First-principles data

r2SCAN with a full core hole gives an O atom (neighbours Zn at 2.03 Å (which has 4 O), In at 2.14 Å (5 O), In at 2.16 Å (5 O), In at 2.20 Å (6 O)) in a-InGaZnO4 (cooling rate 3 K/ps) (non-defective cell, melt-quench realization 2, spectrum broadened by 1 eV, photon energies calibrated using the experimental ZnO peak) (remark: such values missed their lab check; a learned potential made the glass) an oxygen K-edge XAS onset (0.25 Mb cross-section threshold) of 531.91 eV, an O K-edge XAS intensity-weighted average energy (IWAE, 528–548 eV) of 538.30 eV, a 1st peak energy in O K-XANES (of 3 peaks) of 533.1 eV, an energy of the 2nd of 3 peaks in the O K-edge XANES of 538.5 eV and an E_peak (O K-edge absorption, peak 3 of 3) of 543.7 eV. LAK with a full core hole on r2SCAN geometries gives an O atom (neighbours Ga at 1.93 Å (which has 4 O), Zn at 1.99 Å (4 O), Zn at 2.01 Å (4 O), In at 2.32 Å (5 O)) in non-crystalline In–Ga–Zn oxide with [In]:[Ga]:[Zn] = 1:3:2 (non-defective cell, melt-quench realization 1, spectrum broadened by 1 eV, photon energies calibrated using the experimental ZnO peak) (remark: such values missed their lab check; a learned potential made the glass) an oxygen K-edge XAS onset (0.25 Mb cross-section threshold) of 532.20 eV, an O K-edge XAS intensity-weighted average energy (IWAE, 528–548 eV) of 538.30 eV, a 1st peak energy in O K-XANES (of 3 peaks) of 535.0 eV, an energy of the 2nd of 3 peaks in the O K-edge XANES of 540.5 eV and an E_peak (O K-edge absorption, peak 3 of 3) of 545.7 eV.